{"compound": "freestanding (100)-oriented tetragonal HfO2 (P42/nmc) thin film with a thickness of 8 cation layers", "system": "indexed with a = 3.6 Å, b = 3.6 Å, c = 5.2 Å, coverage of 1 HCl per 37 Å² on each surface", "method": "r²SCAN+rVV10", "remark": "not checked against measurements; sensitive to the arrangement of H; the k-mesh can miss a band edge", "IP (average of both sides) [eV]": 8.02, "electron affinity referenced to the mean vacuum level of the two surfaces [eV]": 3.17, "theoretical E_gap (counting any surface states) [eV]": 4.8}
{"compound": "antipolar o-Hf0.5Zr0.5O2 (100) film (Pbca, freestanding, 6 cation layers thick)", "system": "indexed with a = 10.0 Å, b = 5.2 Å, c = 5.1 Å, alternating Hf/Zr planes, +3% in-plane biaxial strain, unpassivated", "method": "one-shot HSE06 on r²SCAN+rVV10 orbitals and geometries", "remark": "not checked against measurements; the k-mesh can miss a band edge", "IP (average of both sides) [eV]": 8.16, "electron affinity referenced to the mean vacuum level of the two surfaces [eV]": 3.03, "theoretical E_gap (counting any surface states) [eV]": 5.1}
{"compound": "freestanding (110)-oriented monoclinic ZrO2 (P21/c) thin film with a thickness of 8 cation layers", "system": "1 O replaced by 2 Cl apiece on each surface per 39 Å² cell", "method": "one-shot HSE06 on r²SCAN+rVV10 orbitals and geometries", "remark": "this method missed its lab check; the k-mesh can miss a band edge", "ionization energy (IE) from the bulk VBM to the mean vacuum level of the two faces [eV]": 9.53}
{"compound": "a free-standing (001) film of 10 cation layers cut from rutile (P42/mnm) TiO2", "system": "2×2 cell, with 2 × (O replaced by 2 F) on each face per 84 Å² cell", "method": "r²SCAN+rVV10", "remark": "not checked against measurements; the k-mesh can miss a band edge", "IP (average of both sides) [eV]": 7.81, "electron affinity referenced to the mean vacuum level of the two surfaces [eV]": 5.21, "theoretical E_gap (counting any surface states) [eV]": 2.6}